Calculated properties

crystal	system	functional	remark	C_Q(¹⁷O) [MHz]
InGaZnO4 (amorphous)	O atom (bonded to 1 In, 2 Ga and 1 Zn; 2.83 Å from the defect) at interstitial H (charge -1; as H on metal; nearest metals In at 1.9 Å, In at 1.9 Å, Ga at 2.8 Å, Ga at 2.8 Å and Zn at 3.2 Å)	HSE06 on r²SCAN geometries	such values missed their lab check; a learned potential made the glass; usually not the lowest form at this charge; includes a lasting rearrangement of the glass	-2.52